Computed values

| crystal | space group | case | method | result |
|---|---|---|---|---|
| titanium diboride | P6/mmm, No. 191 | Fe diffusing by the vacancy mechanism, on Ti's site, paired with a vacancy of Ti | r2SCAN | Bader charge on Fe at the saddle point 0.63 e; local magnetic moment on Fe in the transition state 2.61 Bohr magnetons; transition-state relaxation volume 3.0 Å3; d_min(Fe-B) at the TS 2.23 Å; d_min(Fe-Ti) at the TS 2.47 Å |
| cobalt disilicide | Fm-3m, No. 225 | Co-site Fe | r2SCAN | net Bader charge of iron -0.93 e; local magnetic moment on Fe 0 Bohr magnetons; d_min(Fe-Si) 2.30 Å |
| niobium mononitride | P-6m2, No. 187 | Fe diffusing by the vacancy mechanism, on Nb's site, paired with a vacancy of Nb | r2SCAN | Bader charge on Fe at the saddle point 0.81 e; local magnetic moment on Fe in the transition state 2.80 Bohr magnetons; transition-state relaxation volume -4.8 Å3; d_min(Fe-N) at the TS 2.23 Å; d_min(Fe-Nb) at the TS 2.82 Å |
| iridium dioxide | P42/mnm, No. 136 | Fe in an interstitial position | r2SCAN | net Bader charge of iron 1.44 e; local magnetic moment on Fe 3.49 Bohr magnetons; trace of the relaxation volume tensor 11.7 Å3; d_min(Fe-O) 1.94 Å; d_min(Fe-Ir) 2.49 Å |
| niobium disilicide | P6222, No. 180 | Fe in an interstitial position | r2SCAN | net Bader charge of iron -1.46 e; local magnetic moment on Fe 1.14 Bohr magnetons; trace of the relaxation volume tensor 13.7 Å3; d_min(Fe-Si) 2.12 Å; d_min(Fe-Nb) 2.67 Å |